We ran r²SCAN+rVV10//rev-vdW-DF2 on NH₃ adsorbed on Rh(211) already carrying 2.8 CH₂CHCH₂ adsorbates per square nanometre (supercell area of 1.07 nm²) (remark: the same calculation in rev-vdW-DF2 missed its lab check on clean surfaces; the slab's lower magnetic state isn't used) and found that its energy of adsorption (negative = exothermic) is -1.03 eV and its E_ads − E_ads(clean surface), positive if weaker is 0.30 eV. When the reaction Ir(C2H4)2(acac)* → Ir(CH3C(O)CC(CH3)O)(C2H4)2* + H* on Ir(111) precovered with 11.2 Al per nm² (1.61 nm² cell, acac: acetylacetonate) is calculated with RPBE//rev-vdW-DF2 (remark: the surface itself rearranges; an adsorbed state may be short-lived; the barrier may be too high, as the path starts above the reactants' lowest state; the search may have missed a lower arrangement of the layer), the activation energy from the adsorbed reactant is 1.94 eV. When an intermediate of the gas-phase ligand exchange Cu(dmap)2 + AlH(CH3)2 → CuH(dmap) + Al(dmap)(CH3)2 (doublet, with both the old and the new bonds; dmap: 1-dimethylamino-2-propoxide) is calculated with ωB97M-V//ωB97X-D3(BJ) (remark: not checked against measurements), the enthalpy at 298 K with respect to the infinitely separated reactants is -175.9 kJ mol⁻¹. We ran r²SCAN on a silicon vacancy defect adjacent to fluorine replacing carbon in 4H-silicon carbide (4H polytype, charge -2, C1 but nearly Cs symmetry, atom: the defect's F, with 1 Si as neighbours) and found that its on-site IFC along the stiffest principal axis (rest of the lattice fixed) is 26.4 eV/Å², its middle eigenvalue of the on-site force-constant matrix with all other atoms held fixed is 5.40 eV/Å² and its self-force constant along the softest principal axis with the rest of the lattice frozen is 4.20 eV/Å². We ran rev-vdW-DF2 on the band of the antisymmetric Hf-O stretch of O bonded to three Hf and Mo (one mode per cell) at the reacting site after the step MoCl5 → MoCl4* + Cl* on bare (1̄11) surface of monoclinic HfO₂ (1.3 nm² surface cell) (remark: the product may have lower forms) and found that its average length of the bonds undergoing the stretching vibration is 2.136 angstrom. When yttrium replacing lanthanum adjacent to yttrium replacing lanthanum in hexagonal lanthana (P3̄m1, #164) (charge +1, spin 1/2, about Cs symmetry, nucleus: La with 7 O at 2.35 to 2.74 Å, 4.76 Å from the atom with the most spin) is calculated with r²SCAN on HSE06 geometries, the spin density integrated over the atom's Voronoi cell is 0.003 electrons. We ran HSE06 (partly with r²SCAN force constants) + T-matrix on interstitial O in beta-Si3N4 (P63/m) (neutral) (remark: not checked against measurements; this method makes the pure crystal's conductivity far too high) and found that its lowest phonon scattering resonance frequency (sharp or broad) from phase-shift analysis is 5.8 THz. When the transition state of the gas-phase abstraction Mo(PhMe)2 + CH3 → Mo(cyclo[C(CH2)CHCHCHCHCH])(PhMe) + CH4 (reaction path with spin multiplicity 2) is calculated with ωB97X-D3(BJ), the C···H separation in the bond undergoing cleavage is 1.31 angstrom, the Mayer bond order of the breaking C–H bond is 0.55, the length of the forming C–H bond is 1.39 angstrom and the C–H Mayer bond order (forming bond) is 0.51. When interstitial gold in InP (indium(III) phosphide) (minimum-energy geometry along the jump path) is calculated with r²SCAN (remark: a rival form or path lies close; this method missed its lab check), the trace of the relaxation volume tensor for q = +1, EF at the VBM is 19.4 Å³ and the relaxation volume for q = +1, EF at the CBM is 33.1 Å³. When a Zn atom (bonded to 4 O; 2.82 Å from the defect) at an O vacancy holding two H (charge 0; as two H on metals; the missing O was bonded to 1 In, 2 Ga and 1 Zn; nearest metals Ga at 2.0 Å, Ga at 2.2 Å, In at 2.3 Å, Zn at 2.8 Å and Ga at 3.4 Å) in amorphous phase of In-Ga-Zn-O with 2:3:1 cation stoichiometry is calculated with r²SCAN (remark: not checked against measurements; a learned potential made the glass; with the core hole its sign may differ), the initial-state Zn 1s core-level binding energy shift relative to the Zn average in the defect-free film is 0.24 eV and the Zn 1s binding energy shift without final-state effects, relative to the same atom in the absence of the defect is 0.22 eV. When a freestanding (1̄11)-oriented monoclinic HfO₂ (P21/c) thin film with a thickness of 6 cation layers (2x1 cell, bare film, Y-doped at 2 Hf sites with 1 O vacancy, cell area 87 Å², dopants in the 2nd cation layer) is calculated with r²SCAN on r²SCAN+rVV10 geometries (remark: the same calculation in r2SCAN+rVV10 missed its lab check; includes a move of the O vacancy to the surface), the segregation energy relative to the middle of the film (negative = favorable) is -0.259 eV per Y. When the surface step NH₃* + F* → NH₂* + HF* on the Si/Ti-terminated (0001) face of Ti₅Si₃ is calculated with r²SCAN+rVV10//rev-vdW-DF2 (remark: the same calculation in rev-vdW-DF2 missed its lab check; run without spin, with rev-vdW-DF2's change with spin added; the program warned about an electronic state), the transition-state energy relative to the separately adsorbed reactants is 2.24 eV. When the band of the up-and-down vibration of H bonded to three Ru (mixed with the in-plane vibration of H bonded to three Ru; 3 modes per cell) at the reacting site before the step SiH2* → SiH* + H* (earlier: SiH4 dissociates at its bond to H, then the fragment gives H to the face) on clean Ru(0001) surface (1.0 nm² surface cell) is calculated with rev-vdW-DF2 (remark: such values missed their lab check in r2SCAN+rVV10; one H had left the Si atom beforehand, which the equation doesn't show), the harmonic band position averaged over modes with intensities as weights is 1251 cm-1. We ran r²SCAN on HSE06 geometries on Se on O's site in alpha-Al2O3 (R-3c) (charge +1, spin 1/2, about C2 symmetry, nucleus: Al with 5 O at 1.76 to 2.12 Å and 1 Se at 2.33 Å, 2.33 Å from the atom with the most spin, mean of 2 alike) (remark: this charge is never the stable one) and found that its quadrupole coupling constant CQ(²⁷Al) is -8.98 MHz and its spin density integrated over the atom's Voronoi cell is 0.022 electrons. We ran PBEsol ΔSCF on r²SCAN geometries on lead replacing gallium in beta-gallium(III) oxide (C2/m, #12) (charge -1, on the Ga site with 6 O at 1.94 to 2.07 Å, atom: Pb with 6 O at 2.28 to 2.47 Å, part of the defect) (remark: such values missed their lab check, which had only other elements; the frozen core may make Pb's shifts too large) and found that its ΔEB(Pb 4f) relative to Pb_Ga (q = +1) is -2.10 eV. When the reaction ZrCl₄* + AlH₃* → AlH₃Cl* + ZrCl₃* on D0₂₃-structured ZrAl₃(110) with Al termination is calculated with RPBE//rev-vdW-DF2 (remark: this method puts whole depositions too far uphill), the reaction energy for separately adsorbed reactants and products is 0.72 eV. When the band of the rock of CH3 bonded to C (mixed with the C-C stretch of CH3 bonded to C; 2 modes per cell) at the reacting site before the step O-Ru(EtCp)* + N2H4 → O-Ru(NHNH2)* + EtCpH (earlier: Ru(EtCp)(dmpd) binds at O-H and loses dmpd as Hdmpd; dmpd = 2,4-dimethylpentadienyl) on α-cristobalite SiO₂(101) with a single-silanol density of 4.9 nm⁻² (1.6 nm² surface cell) is calculated with r²SCAN+rVV10 (remark: such values missed their lab check in r2SCAN+rVV10), the harmonic vibrational frequency of the band's lowest mode is 1072 cm-1 and the highest harmonic frequency in the band is 1095 cm-1. We ran PBE0-D3(BJ)/SMD//B3LYP-D4 on the aqueous cleavage of the Si-O bond of Si(OH)2F-OSi(OH)3 (a cluster model of SiO2) by HF (4 further explicit waters, etchant at 1 mol/L, an alternative to the lowest path found, associative path) (remark: this method missed its lab check) and found that its Gibbs free energy of activation ΔG‡ at 25 °C for the greatest climb from the reactants or any previously reached minimum is 42.2 kJ mol⁻¹. We ran HSE06 on r²SCAN geometries on an O atom (bonded to 3 Ga at 1.85 to 1.88 Å) in a-In-Ga-O (cation ratio In:Ga = 1:2) (defect-free, melt-quenched sample 8) (remark: such values missed their lab check; a learned potential made the glass) and found that its ¹⁷O NMR quadrupolar coupling parameter C_Q is 6.91 MHz. We ran HSE06 on r²SCAN+rVV10 geometries on beryllium and silicon co-doped AlN, hexagonal BN-like polymorph with planarity enforced, 25% and 25% of cation sites respectively (0 GPa, Al₂₄Be₁₂Si₁₂N₄₈ quasirandom supercell, single configuration) (remark: not checked against measurements) and found that its energy above the wurtzite phase is 361.1 meV per formula unit. When B on Si's site next to N on O's site in Si2N2O (Cmc21) (charge -1, spin 1/2, about C1 symmetry, nucleus: Si with 1 O at 1.63 Å and 3 N at 1.70 to 1.75 Å, 3.93 Å from the atom with the most spin) is calculated with DD-PBE0 on HSE06 geometries, the spin density integrated over the atom's Voronoi cell is 0.005 electrons. We ran G0W0@ωB97X-D3(BJ)//ωB97X-D3(BJ) on gaseous MoSCl3 (name: trichlorosulfidomolybdenum) (remark: not checked against measurements) and found that its binding energy of the occupied level numbered 13 from the HOMO, degenerate sets counted once is 25.1 eV. When an oxygen vacancy (V_O) in the vicinity of the β-Ga₂O₃(2̄01)/amorphous SiO₂ interface (6.1 Å from interface 1 on the β-Ga₂O₃ side, 4-fold Ga-coordinated site) is calculated with HISS (remark: one site in one model; a metastable level in HSE06; not converged with the cell's size; the same calculation in HSE06 missed its lab check), the charge transition level (CTL) +2/+1 with the β-Ga₂O₃ VBM set to zero is 4.60 eV. When a vacancy of C next to interstitial H in C (Fd-3m) (charge -2, Cs symmetry, local vibrational mode: the 2nd highest of 2, a bend or wag of H across its bond to C) is calculated with r²SCAN (remark: may depend on the cell's size and k-points), the vibrational frequency in the harmonic approximation is 1453 cm-1 and the harmonic frequency with ¹³C replacing one ¹²C atom 1.10 Å from the defect's H is 1449 cm-1. We ran HSE06 on Mo_Al point defect close to the interface of amorphous Al₂O₃ on amorphous InGaZnO₄ (distance to interface 2 = 0.6 Å, in a-Al₂O₃, O coordination number 4) (remark: one site in one model; shallow levels aren't counted; includes a wider rearrangement of the stack) and found that its energetically favored charge state with the Fermi level at the top of the valence band of amorphous InGaZnO₄ is 3 e and its equilibrium charge state at EF = EC in a-InGaZnO₄ is 2 e. We ran r²SCAN on an In atom (bonded to 6 O; 3.21 Å from the defect) at interstitial H (charge -1; as H on metal; nearest metals In at 1.9 Å, In at 2.0 Å, Zn at 2.9 Å, In at 3.1 Å and In at 3.1 Å) in a-In-Zn-O (cation ratio In:Zn = 2:1) (remark: such values missed their lab check, which had only other elements; a learned potential made the glass; usually not the lowest form at this charge) and found that its C_Q(¹¹⁵In) is -284 MHz and its ηQ is 0.60. We ran r²SCAN on one F atom replacing one O atom in amorphous In-Ga-Zn oxide (In:Ga:Zn atomic ratio 1:2:1) (O site, first coordination shell in the undefected structure: 2 Ga (1.84, 1.87 Å) + 1 Zn (2.33 Å)) (remark: a learned potential made the glass; not checked against measurements; one site in one model) and found that its Fermi level, counted upwards from the conduction band minimum, at which the ion takes two electrons and parts into a neutral O vacancy and a distant ion (charge +1) is 0.76 eV. We ran r²SCAN+rVV10 on a parallel bilayer van der Waals heterostructure of MgBr₂ on SnSe₂ undergoing interlayer sliding from AbC AbC to AbC BcA (bottom-up stacking notation, uppercase anions, strained into a commensurate 1×1 cell) (remark: not checked against measurements) and found that its lattice constant is 3.817 angstrom, its biaxial strain ε applied to the SnSe₂ layer is 0.05 %, its biaxial strain ε applied to the MgBr₂ layer is -0.08 %, its change in the electrostatic potential discontinuity, top-side minus bottom-side vacuum is -20.7 mV, its switchable P_2D (half the absolute change in vertical dipole per area) is 0.092 pC/m and its interlayer binding energy for AbC AbC stacking is 12.70 meV/Å^2. When diffusion of the pair of substitutional Ru and a vacancy on Al sites along the Σ3 (111)[11̄0] symmetric tilt grain boundary in CsCl-type IrAl is calculated with r²SCAN (remark: not checked against measurements; not relaxed in its magnetic state), the E_segr vs the same defect in bulk IrAl (<0 = bound) is 0.26 eV. When hydrolysis of the Si–O bond in the SiO₂ cluster model Si(OH)₂F-OSiH₃ by H2O in aqueous solution (associative pathway in pure water, 4 extra explicit H2O) is calculated with ωB97M-V/SMD//B3LYP-D4 (remark: this method missed its lab check), the gas-phase ΔEel part of the activation Gibbs energy at 25 °C is -9.9 kJ mol⁻¹, the continuum solvation term of the activation Gibbs energy ΔG‡ at 25 °C is -3.0 kJ mol⁻¹, the zero-point energy contribution to the Gibbs free energy of activation at 25 °C is 9.5 kJ mol⁻¹, the thermal enthalpy term ΔH‡_therm of the Gibbs energy of activation at 25 °C is -7.4 kJ mol⁻¹ and the entropic contribution (−TΔS‡) to the Gibbs free energy of activation at 25 °C is 66.3 kJ mol⁻¹. We ran r²SCAN on an O atom (bonded to 2 In and 1 Ga; 3.47 Å from the defect) at interstitial H (charge +1; as a hydroxyl; nearest metals In at 2.3 Å, In at 2.6 Å, In at 2.7 Å, In at 2.9 Å and In at 3.3 Å) in amorphous phase of In-Ga-Zn-O with 3:1:1 cation stoichiometry (remark: such values missed their lab check; a learned potential made the glass; includes a lasting rearrangement of the glass) and found that its ¹⁷O NMR quadrupolar coupling parameter C_Q is 4.92 MHz and its ηQ is 0.16. We ran r²SCAN on an In atom (bonded to 6 O; 3.76 Å from the defect) at an O vacancy (charge 0; the missing O was bonded to 1 Ga and 3 Zn; nearest metals Zn at 1.2 Å, Ga at 1.9 Å, Zn at 2.3 Å, Zn at 2.6 Å and Zn at 3.6 Å) in amorphous phase of In-Ga-Zn-O with 2:1:2 cation stoichiometry (remark: such values missed their lab check, which had only other elements; a learned potential made the glass) and found that its C_Q(¹¹⁵In) is 221 MHz and its ηQ is 0.17.